Formula & Space group & System & Theory & Remark & Result \\
\hline
one adsorbed Fe atom on the bare (110) surface of NiAl & - & - & r2SCAN+rVV10 & this method missed its lab check on metal adatoms & E$_{ad}$, free-atom reference (negative for exothermic adsorption) -3.549 eV \\
nitrided SiO$_{2}$ layer on the basal faces of 4H-SiC & - & Si atom (bonded to 3 O at 1.62 to 1.64 Å and 1 C at 1.96 Å; 1.0 Å from the defect's centre; 1.4 Å into the amorphous SiO2 from the interface at the C face (000-1) of 4H-SiC) at an O vacancy (charge 0; 0.6 Å into the amorphous SiO2 from the interface at the C face (000-1) of 4H-SiC) in a stack & HSE06 ΔSCF & atoms' shifts narrowly missed their lab check; one small model of the interface; a lower structure may be missing; the frozen core made Si's shifts 12% too large in test molecules; includes this model's interface dipole & Si 2p binding energy minus its average over interior sites of the 4H-SiC without the defect 2.20 eV \\
Sb_4/m-HfO$_{2}$(-111) with 2.3 terminal OH/nm² and 2.3 bridging OH/nm² & - & most stable cluster geometry obtained, surface reaction not included & HSE06+D3(BJ)//r2SCAN+rVV10 & the same calculation in r2SCAN+rVV10 missed its lab check & average adatom–adatom binding energy per atom of the cluster, isolated-adatom reference (positive = attractive) 1.53 eV; cluster binding energy per atom with respect to atoms in vacuum (> 0 if bound) 2.59 eV; reaction energy for dissociation into adsorbed fragments of 2 and 2 atoms 1.83 eV \\
amorphous In-Ga-Zn-O (In:Ga:Zn = 10:1:1) & - & O atom (bonded to 4 In; 3.71 Å from the defect) at interstitial H (charge +1; as a hydroxyl; nearest metals In at 2.7 Å, In at 2.7 Å, In at 2.9 Å, Zn at 3.1 Å and In at 3.1 Å) & r²SCAN & not checked against measurements; a learned potential made the glass; without the cell's charged background, about 0.2 eV higher per unit of positive charge; with the core hole its sign may differ & O 1s BE shift (initial state only) vs. mean O BE of the defect-free film 0.19 eV; defect-induced initial-state shift in the O 1s binding energy of the same atom 0.01 eV \\
HfZrO4 & Pc & Mn on Hf's site, polar orthorhombic phase, Hf and Zr in alternate (001) planes, charge 0, spin 3/2, about C1 symmetry & DD-PBE0 on HSE06 geometries & - & net spin magnetization summed over all Hf sites 0.01 electrons; net spin magnetization summed over all Mn sites 3.03 electrons; net spin magnetization summed over all O sites -0.06 electrons; net spin magnetization summed over all Zr sites 0.02 electrons \\
amorphous InGaZnO$_{4}$ surface model (OH coverage = 6.9 nm⁻²) & - & band of the W-F stretch of F bonded to W (the highest in wavenumber of 3 such; one mode per cell) at the reacting site before the step O-WF5* + H2O → O-WF4(OH)* + HF (earlier: WF6 binds at O-H and loses F as HF), supercell cross-section 1.2 nm² & rev-vdW-DF2 & one small patch, and a learned potential made the glass & ⟨d⟩ of the stretching bonds 1.877 Å \\
a single Cl adatom on Ir(110) & - & - & GGA-PBEsol & - & shortest interatomic distance to Ir at the top of the lowest hopping barrier 2.25 Å; z$_{TS}$ − z$_{top}$(clean) for the lowest-barrier hop 2.28 Å; net atomic charge from Bader analysis at the saddle of the easiest hop -0.38 e; adatom local spin magnetic moment, magnitude, by Hirshfeld analysis at the saddle of the minimum-barrier hop 0.00 μ_B \\
reaction MoH2(NH3)Cp2* → MoH(NH3)Cp2* + H* on Mo/N-terminated β-Mo2N(001) & - & - & rev-vdW-DF2 & this method puts whole depositions too far uphill; an adsorbate's ring lies on the surface, and has nearly left its metal & reaction energy with each species adsorbed separately 0.10 eV \\
amorphous In-Ga-Zn-O (In:Ga:Zn = 1:1:2) & - & O atom (bonded to 2 In and 2 Zn; 2.52 Å from the defect) at an O vacancy holding one H (charge -1; as H on metal; the missing O was bonded to 1 In and 3 Zn; nearest metals Zn at 1.7 Å, In at 1.8 Å, Zn at 2.2 Å, Zn at 2.5 Å and Zn at 3.5 Å) & r²SCAN & not checked against measurements; a learned potential made the glass; it may ionize in a larger cell; metals trap two of the electrons, and in HSE06 such forms are almost never as stable as charge +1; without the cell's charged background, about 0.2 eV higher per unit of positive charge; with the core hole its sign may differ & O 1s BE shift (initial state only) vs. mean O BE of the defect-free film -0.23 eV; defect-induced initial-state shift in the O 1s binding energy of the same atom -0.05 eV \\
BN & F-43m & vanadium (V, which isn't a vacancy) on B's site, charge -1, spin 3/2, about C3v symmetry, nucleus: N with 3 B at 1.50 to 1.51 Å and 1 V at 1.86 Å, 1.86 Å from the atom with the most spin, mean of 3 alike & HSE & - & principal component of A(¹⁴N) with the smallest absolute value -2.45 MHz; intermediate-magnitude principal value of the ¹⁴N hyperfine tensor -3.00 MHz; largest-magnitude principal value of the ¹⁴N hyperfine tensor -3.64 MHz; core contribution to A$_{iso}$(¹⁴N) 0.25 MHz \\
α-alumina & - & N$_{O}$, net magnetization 0 μB (q = +3), 1 μB (q = +2) & HSE & it has rearranged away from the named sites; a lower electronic state was found; such energies were too low in their lab check & vertical photoluminescence energy for electron capture at charge +3 1.93 eV; Franck-Condon photoionization energy for hole release from charge +3 6.19 eV \\
aqueous conversion of [Bi(NO3)(OH)(H2O)5]⁺ (distorted pentagonal bipyramidal, singlet, ligand bound by 1 O) to [Bi(NO3)(OH)(H2O)4]⁺ (pentagonal pyramidal, singlet, ligand bound by 1 O) & - & balanced by liquid water; ligand, in any protonation state: nitrate & r2SCAN-D4/SMD//B3LYP-D4 with no outer waters & not checked against measurements & standard Gibbs free energy change at 25 °C -11.7 kJ/mol \\
amorphous Hf2Si2O5N2 & - & reaction Hf-N + H2 → Hf-H + H-N of one molecule with one Hf-N bond, at the bond with the lowest transition state found & r2SCAN on r2SCAN+rVV10 geometries & barely checked against measurements; a learned potential made the glass; probably about 0.2 eV too low, to judge by coupled cluster on molecules; the search is unsure in glasses with a metal; not counting bonds whose product is barely a minimum; the attacked bond doesn't fully break & barrier height from the molecule's lowest-energy configuration adjacent to the bond 0.42 eV \\
(101) surface of ZnF$_{2}$ & - & reaction Zn* + 2 F* + 2 Sn(acac)2(g) → Zn vacancy + Zn(acac)2(g) + 2 SnF(acac)(g) at a top Zn atom (originally bonded to 5 F), 1.32 nm^2 surface supercell & rev-vdW-DF2//r2SCAN+rVV10 & r2SCAN+rVV10 missed its lab check on which materials etch & net reaction energy per atom removed 1.68 eV \\
gas-phase reaction between Nb(CH$_{3}$)$_{3}$Cl$_{2}$ and atomic O yielding Nb(CH$_{2}$)(CH$_{3}$)$_{2}$Cl$_{2}$ and OH by abstraction & - & - & transition-state theory with Eckart tunneling on ωB97M-V//ωB97X-D3(BJ) & not checked against measurements; the pair may be trapped as a complex & log10(k$_{∞}$/cm³ molecule⁻¹ s⁻¹) at 100 °C -13.1; log10(k$_{∞}$/cm³ molecule⁻¹ s⁻¹) at 200 °C -12.7; log10(k$_{∞}$/cm³ molecule⁻¹ s⁻¹) at 300 °C -12.4; log10(k$_{∞}$/cm³ molecule⁻¹ s⁻¹) at 400 °C -12.1 \\
reaction Ni(CH2CHCH2)(Cp)* → Ni(CH2CHCH2)* + (Cp)* on Si-terminated NiSi2(111) precovered with 15.6 Ni per nm² & - & cell cross-section 1.15 nm^2 & rev-vdW-DF2 & this method missed its lab check on clean surfaces' barriers; close to its periodic image, so may depend on the cell's size; it binds differently on the clean surface; the clean surface's value is doubtful & change in transition-state energy from the clean surface, with both energies relative to the gas -1.02 eV \\
GaN(10-10) slab with each top Ga terminated by a single NH$_{2}$ and each top N by a single H & - & Cl atom (bonded to Hf; accepting an H bond from N; one of 2 alike) of intact adsorbed HfCl4, adsorbate coverage of 1.01 per nm² & PBEsol ΔSCF on r2SCAN+rVV10 geometries & its lab check passed, but had no case like this & Cl 2p3/2 core ionization energy (relative to the vacuum level of the surface with no adsorbate, calibrated using one experimental peak) 202.76 eV \\
Ce-substituted InGaZnO$_{4}$ (R3m, 11.1% of the In sublattice, 1.4×10²¹ cm⁻³) & - & gallium and zinc occupying different crystal layers, neutral dopant superlattice, r2SCAN cell parameters of the undoped host, SOC excluded & HSE06 on r2SCAN geometries & this method missed its lab check; other states lie between the host-like edges & calculated ΔE$_{g}$ on doping (host-like band edges) 0.175 eV \\
In-Zn-O in the amorphous phase (In:Zn at. ratio 2:1) & - & Zn atom (neighbours O at 1.89, 1.89, 1.91 and 2.47 Å; nearest metal Zn at 3.02 Å), pristine, quenched model 3 & LAK ΔSCF on r2SCAN geometries & not checked against measurements; a learned potential made the glass & zinc 2p core-level binding energy minus its mean value in the film without defects 0.53 eV \\
reaction NiCp(NO)* → Ni(Cp)* + NO* on Ni/Si-terminated NiSi(111) precovered with 5.2 CH3 per nm² & - & cell cross-section 1.16 nm^2 & harmonic transition-state theory on RPBE//rev-vdW-DF2 & the layer rearranges into a higher form than its reference, and a lower one may exist; an adsorbed state may be short-lived; may be too fast, as any rise to the separated fragments isn't counted; the reactant is unbound in this method, so this means little & 200 °C forward rate constant, log10(k/s⁻¹) 9.7; 300 °C forward rate constant, log10(k/s⁻¹) 10.2; 400 °C forward rate constant, log10(k/s⁻¹) 10.5 \\
N-covered Ru(10-10) at a coverage of 2.2 N atoms/nm², starting from the clean surface & - & 0.92 nm^2 surface supercell & r2SCAN+rVV10 & from a provisional projection; r2SCAN+rVV10's magnetism here may be an artefact & mean ICOHP for N-Ru pairs where the added N binds to 3 Ru -4.96 eV; ICOBI_avg (N–Ru) for added N with 3 N–Ru bonds 0.76 \\
α-cristobalite SiO2(101) with 4.9 single silanols per nm² & - & reaction O-SiH2(NEt2)* + H2O → O-SiH(NEt2)(OH)* + H2 (co-reactant's ligand exchange; following O-H* + SiH2(NEt2)2 → O-SiH2(NEt2)* + HNEt2; the grafted Si is bonded to one O of the surface), 1.63 nm² cell & transition-state theory on HSE06-D3(BJ)//r2SCAN+rVV10 & r2SCAN+rVV10 missed its lab check on barriers; a higher saddle may lie on the way & lg(k/s⁻¹) for passage over the barrier from the adsorbed state at 300 °C -1.3; lg(k/s⁻¹) for passage over the barrier from the adsorbed state at 400 °C 0.6 \\
In-Zn-O in the amorphous phase (In:Zn at. ratio 1:1) & - & O atom (bonded to 3 In and 1 Zn; 3.99 Å from the defect) at interstitial H (charge -1; as a hydroxyl; nearest metals Zn at 2.6 Å, Zn at 2.6 Å, In at 2.7 Å, In at 2.7 Å and Zn at 3.0 Å) & r²SCAN & not checked against measurements; a learned potential made the glass; it may ionize in a larger cell; metals trap two of the electrons, and in HSE06 such forms are almost never as stable as charge +1; includes a lasting rearrangement of the glass; without the cell's charged background, about 0.2 eV higher per unit of positive charge; with the core hole its sign may differ & O 1s BE shift (initial state only) vs. mean O BE of the defect-free film 0.46 eV; defect-induced initial-state shift in the O 1s binding energy of the same atom 0.03 eV \\
two-step thermal ALD of Cu on Cu(111), with a [CuI]3 dose followed by a H$_{2}$ dose & - & doses: 10 Pa for 2 s then 100 Pa for 10 s, with 5 s purges & a mean-field microkinetic model on RPBE//rev-vdW-DF2 (worse than guessing on published processes) & this model missed its lab check; growth may be false or begin too cold, as the functionals may put it too far downhill; no growth of Cu & net Cu growth per cycle at 100 °C 0.00 atoms/nm²; net Cu growth per cycle at 200 °C 0.00 atoms/nm² \\